Calculated properties

polar orthorhombic (Pca21) HfO2 with Ba on 3.12% of the cation sites and compensating vacancies on 1.56% of the O sites, coherent with the (001) plane of the polar phase at -3% biaxial strain, in its own most stable orientation, one SQS supercell (Hf31BaO63) | r²SCAN (remark: not checked against measurements) | shortest axis of the pseudocubic unit cell: 4.882 angstrom | middle pseudocubic lattice parameter: 5.111 angstrom | max(apc, bpc, cpc): 5.322 angstrom
low-density amorphous form of SiO2, one Ne atom, passing through a ring of 9 Si and 9 O at one periodic cell's bottleneck, centred 2.68 Å from the nearest atom of the undisturbed structure, closest contact 2.74 Å between Ne of the gas and O of the glass | r2SCAN+rVV10 (remark: not checked against measurements; the glass is a bond-switching model) | Ea for permeation (highest transition state on the easiest route through the glass vs. the free gas): -0.06 eV | diffusion energy barrier ΔE_diff (top of the easiest pathway through the glass, with the lowest-energy site as zero): 0.07 eV | ZPE correction to the permeation barrier: 0.01 eV
gaseous C2H5F, name: fluoroethane | binary-encounter-Bethe (BEB) theory on Hartree-Fock orbitals with an ωB97M-V threshold (remark: its ionization threshold is unsure) | maximum total electron-impact ionization cross section: 6.14 Å²
gas-phase dissociation Ni(OH)(acac)⁺ → Ni(OH)⁺ + acac, acac: acetylacetonato | ωB97M-V//ωB97X-D3(BJ) (remark: not checked against measurements; a ground state's spin is unsure; spin-contaminated) | dissociation energy D_0: 4.00 eV